reduced-density amorphous InGaZnO4 (ρ = 5.24 g cm⁻³), O atom (bonded to 2 In and 1 Ga; 3.03 Å from the defect) at interstitial H (charge -1; as a hydroxyl; nearest metals Zn at 2.4 Å, Ga at 2.6 Å, In at 2.6 Å, In at 2.7 Å and Ga at 2.9 Å) | HSE06 on r2SCAN geometries (remark: such values missed their lab check; a learned potential made the glass; metals trap two of the electrons, and in HSE06 such forms are almost never as stable as charge +1) | ¹⁷O NMR quadrupolar coupling parameter C_Q 4.69 MHz